Calculated properties

vitreous TiO₂, reaction Ti-O + H2O → Ti-OH + H-O of one molecule with one Ti-O bond, for one 1.92 Å Ti–O bond chosen for its low-energy transition state, attacked Ti coordinated by 5 O, leaving O by 3 Ti, Ti–O–Ti angles 105° and 114° to that bond by r²SCAN on r²SCAN+rVV10 geometries (remark: the same calculation in r2SCAN+rVV10 missed its lab check on reaction energies; a learned potential made the glass; other bonds change too; the search is unsure in glasses with a metal; the attacked bond doesn't fully break) → reaction energy ΔE referenced to the isolated molecule and the bare glass, negative if favorable -0.33 eV